Computed values

HISS gives an O dangling bond (backed by one Ge) near the interface of GeO2 on Ge(110) (1.6 Å into the amorphous GeO2 from interface 1, Fermi level at the VBM of Ge, against H2 molecules) (remark: one site in one model; a nearby site is lower; a lower state of another sort isn't counted; not checked against measurements) a defect formation energy from the H-passivated site, charge state -1 of 2.49 eV.